First-principles data

TPSS gives In4AsSb3 (R3m) (remark: doubtful: it includes the strain energy of another functional's geometry) a formation energy of -0.09 eV per atom.